Within optB88-vdW on rev-vdW-DF2 geometries, an ordered monolayer of the phosphonic acid C11H26NO3P (R-PO(OH)2 → RPO3H* + ½ H2, R = 11-aminoundecyl) on bare Ir(111) surface (4.49 molecules per square nanometre, with 2 in the computational cell) (remark: not checked against measurements; noisy by about 0.05 eV) is found to have a substrate work function before coating of 5.77 eV.
Within r²SCAN+rVV10 on rev-vdW-DF2 geometries, an ordered monolayer of the carboxylic acid C9H18O2 (R-COOH → RCOO* + ½ H2, R = octyl) on bare Cu(110) surface (3.72 molecules per square nanometre, with 1 in the computational cell) (remark: not checked against measurements) is found to have a substrate work function before coating of 4.55 eV.